Calculated properties

Formula	Case	Method	Remark	Trap energy E_T − E_V for the +1/0 transition, with respect to the ZnO valence band [eV]	(+1/0) charge transition level below the CBM of ZnO [eV]	+1/0 trap level above the valence band edge of amorphous Al2O3 [eV]	Conduction band minimum of amorphous Al2O3 minus the (+1/0) charge transition level [eV]	Trap energy E_T − E_V for the +1/-1 transition, with respect to the ZnO valence band [eV]	(+1/-1) charge transition level below the CBM of ZnO [eV]
interstitial H near the interface of amorphous Al2O3 on ZnO(11-20)	z = 2.7 Å into a-Al2O3 (z = 0 at interface 1), nearest bonded atoms 1 O at q = +1 and 2 Al at q = -1	HSE06 hybrid DFT	one site in one model; one charge is only metastable; not converged with the cell's size; this method missed its lab check	6.29	-3.77	6.19	-0.76	3.75	-1.23